Simulation summary

With r2SCAN meta-GGA, we obtain for W4LaNa5O16 [No. 88] an n-type DOS effective mass of 5.3 m0, a conduction-band effective DOS at 300 K of 3e+20 per cm³, a splitting between the lowest and second-lowest conduction bands of 0.01 eV, an effective hole mass of 13 m0, a m*_DOS,h of 15 m0 and a Nv at 300 K of 1.4e+21 per cm³.
With r2SCAN meta-GGA, we obtain for Zr3HfN [No. 8] an unscreened Drude ħω_p of 1.42 eV, a smallest principal Drude plasma energy ħω_p of 1.13 eV, a lowest plasmon energy of 15.89 eV, a percentage of solar radiation absorbed by an opaque slab of 44 %, a T_lum (film thickness 10 nm) of 21 % and a hyperbolic window width of 0.00 eV.
With r2SCAN meta-GGA, we obtain for Al16Co3La4 [No. 123] a mean net atomic charge of La from Bader analysis of 1.00 e, a mean net atomic charge of Co from Bader analysis of -2.93 e and a mean net atomic charge of Al from Bader analysis of 0.30 e.
With r2SCAN meta-GGA, we obtain for Ti3Pd4As4 [Pm] a number of electrons in occupied 4p states per As atom of 3.8 and a normalized first moment of the occupied As 4p projected density of states about EF of -4.18 eV.
With r2SCAN meta-GGA, we obtain for BaRh3Ge2 [Imma] a mean Ba Bader volume of 23.1 Å3, a mean Rh Bader volume of 18.9 Å3 and a mean Ge Bader volume of 14.6 Å3.
With r2SCAN meta-GGA, we obtain for Nb2Co3Rh3 [Pmmm] a net magnetic moment μ of 0.4 μ_B/atom.
With r2SCAN meta-GGA, we obtain for RuFrF6 [No. 166] a mean Fr Bader volume of 40.3 Å3, a mean Ru Bader volume of 9.3 Å3 and a mean F Bader volume of 17.1 Å3.
Calculations on C13H10FNO [No. 4] with r2SCAN+rVV10 yield an oxygen electric field gradient (Vzz) of -15.3 ×10²¹ V/m², an O quadrupolar asymmetry parameter ηQ of 0.26, an O quadrupolar coupling constant CQ (absolute value) of 9.49 MHz, a highest nuclear quadrupole resonance frequency of oxygen of 2.81 MHz, a nitrogen electric field gradient (Vzz) of -7.11 ×10²¹ V/m² and a N quadrupolar asymmetry parameter ηQ of 0.26.
With r2SCAN+rVV10, we obtain for Rb3Ac2PuSe6 [C2/m] an actinium electric field gradient (Vzz) of 12.3 ×10²¹ V/m² and an Ac quadrupolar asymmetry parameter ηQ of 0.00.
With r2SCAN+rVV10 shifted to the HSE06 gap, we obtain for C12H9InO6 [No. 26] a na(589 nm) of 2.29, a nb(589 nm) of 1.63 and a real part of the refractive index for E ∥ c at 589 nm of 1.95.
With r2SCAN meta-GGA, we obtain for Ca2Cu2Ag [P4/mbm] an orbital-resolved DOS at EF for Ca 3d (eV⁻¹ per Ca atom) of 0.38, an orbital-resolved DOS at EF for Cu 3d (eV⁻¹ per Cu atom) of 0.053 and an orbital-resolved DOS at EF for Ag 4d (eV⁻¹ per Ag atom) of 0.036.
With r2SCAN meta-GGA, we obtain for Pt3Pd4Cr2 [No. 12] a chromium electric field gradient (Vzz) of 0.43 ×10²¹ V/m², a Cr quadrupolar asymmetry parameter ηQ of 0.76, a Cr quadrupolar coupling constant CQ (absolute value) of 1.57 MHz and a highest nuclear quadrupole resonance frequency of chromium of 0.855 MHz.